DFT results

1. cubic Si (Fd3̄m, cubic), decohesion at a (111) layer of titanium atoms substituting for silicon, titanium sheet concentration 1.95/nm², equivalent to 1 in every 4 primitive planar cells, neutral supercell, split at an interlayer distance of 2.36 Å: r²SCAN rigid separation energy (at a rigid opening of 0.25 Å) 0.231 J/m², rigid separation energy (at a rigid opening of 0.45 Å) 0.595 J/m², rigid separation energy (at a rigid opening of 0.6 Å) 0.899 J/m², rigid separation energy (at a rigid opening of 0.65 Å) 1.002 J/m², rigid separation energy (at a rigid opening of 0.9 Å) 1.498 J/m², rigid separation energy (at a rigid opening of 1.4 Å) 2.306 J/m²
2. hexagonal Co (P6₃/mmc, hexagonal), (0001) cleavage through a layer of interstitial H, hydrogen sheet concentration 6.37/nm², equivalent to 1 in every 3 primitive planar cells, neutral supercell, split at an interlayer distance of 1.98 Å: GGA-PBEsol rigid separation energy (at a rigid opening of 0.25 Å) 0.404 J/m², rigid separation energy (at a rigid opening of 0.45 Å) 1.031 J/m², rigid separation energy (at a rigid opening of 0.52 Å) 1.268 J/m², rigid separation energy (at a rigid opening of 0.65 Å) 1.704 J/m², rigid separation energy (at a rigid opening of 0.9 Å) 2.468 J/m², rigid separation energy (at a rigid opening of 1.4 Å) 3.529 J/m²